Task: estimate the r2SCAN result for Hg$_{6}$SeTe$_{5}$ (P2, No. 3).
Answer: lattice constant a 7.984 Å, lattice constant b 4.686 Å and lattice constant c 10.30 Å

Task: estimate the r2SCAN result for BeHg$_{3}$Te$_{4}$ (I$\bar{4}$2m, No. 121).
Answer: volume 31.7 Å³ per atom

Q: What does LDA give for Y substituting for Cd in CdSe (Fm-3m) (1 in 16) (remark: doubtful: it includes the strain energy of another functional's geometry)?
A: The substitution energy is -4.26 eV.

Task: estimate the PET-OMat-S+D3(BJ) (machine-learned potential) result for a 2D sheet of WMo$_{2}$S$_{3}$Te$_{3}$ (Cm, No. 8) (1 ML).
Answer: energy of formation -0.43 eV per atom